Computed values

InAl3P4 in P-43m, Ni on Al's site, an ordered alloy
functional: DD-RSH-CAM
remark: this method missed its lab check on levels
zero-phonon energy for electron capture at a centre of charge 0: 2.17 eV
reorganisation energy λ for electron capture by a centre of charge 0: 0.17 eV
⟨ħω⟩ (e⁻ capture, initial q = 0): 35 meV
lower bound on the electron–phonon coupling strength (Huang–Rhys S) for electron capture at defect charge 0: 4.8
classical ΔE_b for nonradiative electron capture at charge 0: 5.97 eV
luminescence band maximum for radiative capture of an electron by the defect with charge 0: 2.00 eV

Al2SbAs in P-4m2, #115, chlorine replacing antimony, an ordered alloy
functional: r2SCAN+rVV10 with HSE06 band edges
no-phonon line energy for hole trapping by the defect in charge state +1: 0.76 eV
Franck-Condon shift d_FC for capture of a hole by a center of charge +1: 0.78 eV
mean phonon energy of the q → q + 1 hole-capture transition with q = +1: 22 meV
lower-bound Huang-Rhys factor for capture of a hole by the defect with charge +1: 35.2
classical activation barrier to radiationless hole capture at a centre of charge +1: 0.00 eV

zircon-type HfSiO4, magnesium replacing silicon
functional: r2SCAN with HSE06 band edges + a polaron self-interaction correction
zero-phonon energy for electron capture at a centre of charge -1: 5.35 eV
reorganisation energy λ for electron capture by a centre of charge -1: 1.35 eV
⟨ħω⟩ (e⁻ capture, initial q = -1): 56 meV
lower bound on the electron–phonon coupling strength (Huang–Rhys S) for electron capture at defect charge -1: 24.1
classical ΔE_b for nonradiative electron capture at charge -1: 2.95 eV
PL FWHM (300 K, electron capture, initial charge -1): 0.73 eV

rutile GeO2 in P42/mnm, La on Ge's site
functional: HSE06
remark: not checked against measurements
zero-phonon energy for electron capture at a centre of charge 0: 3.01 eV
reorganisation energy λ for electron capture by a centre of charge 0: 1.45 eV
⟨ħω⟩ (e⁻ capture, initial q = 0): 71 meV
lower bound on the electron–phonon coupling strength (Huang–Rhys S) for electron capture at defect charge 0: 20.4
classical ΔE_b for nonradiative electron capture at charge 0: 0.42 eV
luminescence band maximum for radiative capture of an electron by the defect with charge 0: 1.56 eV